Simulation summary

With r2SCAN, we obtain for CuAgNb2O6 (space group P21) an average distance from Cu to its 3 nearest neighbors of 2.049 angstrom and an average distance from Ag to its 3 nearest neighbors of 2.279 angstrom.
Calculations on CsLiCuAgBr₄ (space group C2) with HSE06 yield an average distance from Cu to its 3 nearest neighbors of 2.465 angstrom and an average distance from Ag to its 3 nearest neighbors of 2.626 angstrom.